According to DFT (r2SCAN), MgGa2SeS2Te (space group P1) has a V/N of 25.6 Å³ per atom.

According to PET-OMat-S (machine-learned potential), ScIr2CuB2 (space group Cmmm) has a V/N of 12.5 Å³ per atom.

According to PET-OMAD-S (machine-learned potential), Pb3S2Te (space group P-3m1) has a V/N of 28.1 Å³ per atom.

According to PET-OMat-S+D3(BJ) (machine-learned potential), KCd$_2$AlSe$_4$ (space group I$\bar{4}$) (at 2 GPa) has a V/N of 28.4 Å³ per atom.